At the PBEsol on HSE06 bands+SOC level, ScInY2N4 (Cm) shows a direction-averaged μ_e at room temperature of 216.2 cm2/V·s and a direction-averaged hole drift mobility at room temperature of 52.67 cm2/V·s. At the PBEsol on HSE06 bands+SOC level, Ga4CN2O (I-42m) shows a direction-averaged μ_e at room temperature of 1025 cm2/V·s, an in-plane (basal) electron mobility at room temperature of 1063 cm2/V·s, a 300 K electron mobility along the crystallographic c-axis of 947.9 cm2/V·s, a direction-averaged hole drift mobility at room temperature of 46.46 cm2/V·s, a hole mobility perpendicular to the c axis at room temperature of 38.08 cm2/V·s and a mobility of holes in the c direction at room temperature of 63.23 cm2/V·s. At the PBEsol on HSE06 bands+SOC level, AlB2N2P (I-4m2) (+1.5% uniaxial strain along [001]) shows a direction-averaged μ_e at room temperature of 381.1 cm2/V·s, a μ_n (∥ stress, 300 K) of 119.3 cm2/V·s, an average μ_e perpendicular to the stress direction at room temperature of 512.0 cm2/V·s, a direction-averaged hole drift mobility at room temperature of 146.5 cm2/V·s, a longitudinal hole mobility μ_h (along the stress, T = 300 K) of 72.30 cm2/V·s and a μ_p (⊥ stress, avg., 300 K) of 183.6 cm2/V·s. At the PBEsol on HSE06 bands+SOC level, Sr3CaS4 (Cmmm) shows a direction-averaged μ_e at room temperature of 52.58 cm2/V·s. At the PBEsol on HSE06 bands+SOC level, MgHgO2 (R-3m) (+2.4% uniaxial strain along [0001]) shows a direction-averaged μ_e at room temperature of 116.8 cm2/V·s, a μ_n (∥ stress, 300 K) of 66.29 cm2/V·s and an average μ_e perpendicular to the stress direction at room temperature of 142.0 cm2/V·s. According to PBEsol on HSE06 bands+SOC, ZnO (+5.4% shear strain between [1-100] and [11-20]) has a direction-averaged μ_e at room temperature of 337.6 cm2/V·s. When unstrained ZnO (zincite, P63mc) is measured, the electron mobility is 200 cm²/(V s) (lattice mobility). According to PBEsol on HSE06 bands+SOC, ScY2AlN4 (I-4) has a direction-averaged μ_e at room temperature of 17.34 cm2/V·s, an in-plane (basal) electron mobility at room temperature of 18.16 cm2/V·s, a 300 K electron mobility along the crystallographic c-axis of 15.71 cm2/V·s, a direction-averaged hole drift mobility at room temperature of 61.59 cm2/V·s, a hole mobility perpendicular to the c axis at room temperature of 68.40 cm2/V·s and a mobility of holes in the c direction at room temperature of 47.97 cm2/V·s. According to PBEsol on HSE06 bands+SOC, ZnAlPS (R3m) (+1% biaxial strain in the (10-10) plane) has a direction-averaged μ_e at room temperature of 196.8 cm2/V·s, a directionally averaged electron mobility in the plane of the applied strain at room temperature of 211.5 cm2/V·s, a cross-plane electron mobility (normal to the strained plane, 300 K) of 167.3 cm2/V·s, a direction-averaged hole drift mobility at room temperature of 86.14 cm2/V·s, an average hole mobility in the strained plane at room temperature of 42.68 cm2/V·s and a hole mobility μ_⊥ at room temperature (perpendicular to the strain plane) of 173.1 cm2/V·s.